{"formula": "wurtzite-kesterite CZGeS", "xc": "HSE06 with spin-orbit coupling", "HSE06 direct–fundamental gap difference including SOC [eV]": 0.00, "HSE06 band gap reduction due to spin-orbit coupling [eV]": 0.00}
{"formula": "PdGeS", "sg": "P213", "xc": "HSE06 with spin-orbit coupling", "HSE06 direct–fundamental gap difference including SOC [eV]": 0.54, "HSE06 band gap reduction due to spin-orbit coupling [eV]": 0.02}
{"formula": "Sn2SeS", "sg": "Pmc2_1", "xc": "HSE06 with spin-orbit coupling", "HSE06 direct–fundamental gap difference including SOC [eV]": 0.31, "HSE06 band gap reduction due to spin-orbit coupling [eV]": 0.04}
{"formula": "AuBr (aurous bromide)", "sg": "Cmme", "xc": "HSE06 with spin-orbit coupling", "HSE06 direct–fundamental gap difference including SOC [eV]": 0.17, "HSE06 band gap reduction due to spin-orbit coupling [eV]": 0.03}